Computed values

Compound & Case & Method & Remark & Added area-specific resistance vs. the undoped boundary [fΩ m²] & ASR (area-specific resistance) [fΩ m²] & R̄ [%] & Area-normalized Landauer conductance [×10¹⁵ S/m²] \\
\hline
Σ = 13 (510)[001] symmetrical tilt grain boundary decorated with oxygen in face-centred cubic Cu & solute in interstitial positions, 3.07 per nm² of boundary area & PBEsol + Landauer transport & the same calculation in r2SCAN missed its lab check on pure metals' clean boundaries; may not be converged & 0.39 & 0.501 & 36.2 & 0.7223 \\